Calculated properties

Crystal & Space group & System & Functional & Remark & Result \\
\hline
amorphous phase of InGaZnO₄ (3 K/ps quench) & - & In atom (bonded to 5 O; 3.98 Å from the defect) at an O vacancy (charge 0; the missing O was bonded to 2 In, 1 Ga and 1 Zn; nearest metals Zn at 1.5 Å, In at 1.9 Å, Ga at 2.1 Å, In at 3.0 Å and Ga at 3.6 Å) & r²SCAN & such values missed their lab check, which had only other elements; a learned potential made the glass; includes a lasting rearrangement of the glass & quadrupole coupling C_Q of ¹¹⁵In 338 MHz; field-gradient asymmetry η 0.32 \\
gas-phase dissociation 1-C4F8⁻ → CF2CFCF2CF2 + F⁻ & - & parent molecule: octafluoro-1-butene & ωB97M-V//ωB97X-D3(BJ) & not checked against measurements & dissociation energy at 0 K 2.43 eV \\
the reaction SiH4* → SiH3* + H* on Ru(0001) precovered with 11.8 Si per nm² & - & 1.02 nm² cell & rev-vdW-DF2 & the layer has a lower arrangement that the search missed & Si-H distance in the transition state (breaking bond) 1.62 Å; magnitude of the transition state's imaginary frequency (rigid slab) 215 cm-1; net Bader charge on the adsorbate in the transition state -0.09 e; zero-point correction to the forward barrier -0.06 eV \\
wurtzite-type ZnS & - & under no external stress & r2SCAN+rVV10 & - & density 4.177 g/cm³; effective polar phonon frequency (perpendicular to c) 281 cm-1; effective polar phonon frequency (along c) 277 cm-1 \\
bare Cu(111) & - & (cyclopentadienyl)tris(dimethylamido)hafnium adsorbed on a full inhibitor layer of pivalic acid (bound by tBuCOOH → C5H9O2* + ½ H2; 3.4 per nm²), less one molecule per cell,, 1.48 nm² cell, gas at 10 Pa & transition-state theory on optB88-vdW//r2SCAN+rVV10 & not checked against measurements; the inhibitors move aside, over an unknown barrier; with estimated vibrations & log10 of the equilibrium fractional coverage by the intact molecule, ignoring reactions (250 °C) -2.7 \\
4H-silicon carbide & P6₃mc, No. 186 & defect pair of a carbon-on-silicon antisite and silicon-site phosphorus, 4H polytype, +1 charge state, C1 symmetry & PBEsol at r2SCAN's lattice & - & mean distance from C to 4 C neighbours (for the defect's C) 1.664 Å; mean distance from P to 4 C neighbours (for the defect's P) 1.836 Å \\
hafnon (hafnium silicate) & - & interstitial hydrogen (Hᵢ) diffusion, path: the lowest for long-range travel along one line, charge +1 & r²SCAN & not checked against measurements & migration barrier 0.37 eV; migration volume (positive if pressure raises the barrier) -0.1 Å³; slope of the migration barrier with tensile biaxial strain in the (001) plane 17 meV/%; slope of the migration barrier with tensile strain under uniaxial stress along [100] (minimum over orientations) 7 meV/%; slope of the migration barrier with tensile strain under uniaxial stress along [100] (maximum over orientations) 9 meV/% \\
gas-phase reaction HfCpCl3 + SiH3NHSiH3 → Hf(N(SiH3)2)CpCl2 + HCl & - & second reactant: a molecular model of an imide bridge; surface modeled: silicon nitride & ωB97M-V//ωB97X-D3(BJ) & not checked against measurements & reaction enthalpy at 298 K 64.8 kJ/mol; Gibbs energy of reaction at 100 °C and 1 bar 85.5 kJ/mol; Gibbs energy of reaction at 200 °C and 1 bar 90.8 kJ/mol; Gibbs energy of reaction at 300 °C and 1 bar 95.9 kJ/mol; Gibbs energy of reaction at 400 °C and 1 bar 100.9 kJ/mol \\
splitting of surface-bound cyclo[C(CO)CHCHCHCH] into the adsorbed fragments cyclo[CCHCHCHCH] and CO on rhodium (211) & - & - & harmonic transition-state theory on rev-vdW-DF2 & this method missed its lab check on barriers & log10 of the forward rate constant in s⁻¹ (200 °C) 6.5; log10 of the forward rate constant in s⁻¹ (300 °C) 7.8; log10 of the forward rate constant in s⁻¹ (400 °C) 8.7; log10 of the backward rate constant in s⁻¹ (300 °C, per site at unit coverages) 0.1; log10 of the reaction probability per collision from the gas (300 °C) 0.0 \\
rutile titanium dioxide & - & titanium-site iron, charge +2, spin 2, about Cs symmetry, nucleus: Ti with 6 O at 1.86 to 2.08 Å, 2.98 Å from the atom with the most spin & r2SCAN on HSE06 geometries & not checked against measurements & quadrupole coupling eQVzz/h of ⁴⁷Ti 16.3 MHz \\
SiI₃CH₂CHCH₂(ads) → SiI₂CH₂CHCH₂(ads) + I(ads) on Si-terminated CoSi₂(111) & - & - & r2SCAN+rVV10//rev-vdW-DF2 & not checked against measurements & reaction energy (each species adsorbed separately) -1.75 eV \\
beta-silicon nitride & - & defect pair of silicon-site carbon and silicon-site phosphorus, charge +1, atom: N with 1 P at 1.55 Å and 1 Si at 1.67 Å, 1.5 Å from the defect & HSE06 ΔSCF on r2SCAN geometries & such values missed their lab check & core-level N 1s binding-energy shift (relative to the same site in the perfect crystal) -0.73 eV; core-level N 1s binding-energy shift (relative to the mean over N's sites in the perfect crystal) -1.03 eV \\
reaction in water with reactants Si(CH₃)(OSiH₃)₃ and H₃PO₄ and products Si(CH₃)(OSiH₃)₂(OP(O)(OH)₂) and SiH₃(OH) & - & 1 mol dm⁻³ in pure water, undissociated forms, no explicit solvent & r2SCAN-D4/SMD//B3LYP-D4 & checked against only a few measurements & Gibbs energy of reaction at 25 °C 9.4 kJ/mol \\
gas-phase bond fission of GeCl₂Br yielding GeCl₂ + Br & - & - & PBE0-D3(BJ)//ωB97X-D3(BJ) & not checked against measurements & bond dissociation energy at 0 K 1.51 eV \\
SiO₂/Si(110) & - & Si dangling bond (backed by three Si, a centre of the Pb family) near the interface, 0.7 Å into the Si from interface 2, total charge 0, reaction: Si• + HF → Si-F + H & RPBE & one path at one site in one model; the released atom ends up bonded, not free; an end point may not be fully relaxed; the path dips below its start; not checked against measurements & reaction energy (final less initial state) -0.33 eV \\
HfN & Fm-3m & Co migration by the interstitial mechanism & optB86b-vdW on r2SCAN geometries & not checked against measurements & migration barrier (in all three dimensions) 0.22 eV; solution energy at the highest saddle (against bulk Co) 6.66 eV; energy of the true interstitial above the lowest form, where it takes a host atom's site 0.07 eV; migration barrier as a true interstitial, never resting on a host atom's site 0.16 eV \\